{"formula": "WSeTe", "case": "ultrathin sheet, uniaxial Δa/a_0 = +1%, with a the shortest lattice vector", "xc": "DFT-PBEsol", "computed E_g [eV]": 1.39}